DFT results

[HSE] monoclinic Ag5BiO4 [P2_1/c], (001) face, outermost layer Ag, subsurface O, from the bulk band edges: E_vac − E_CBM = 2.98 eV